First-principles data

KNiPS4 (P42/mnm), +3% biaxial strain in the (001) plane, other dimensions held by DFT (PBE) → mean electron mass 1.42 m_e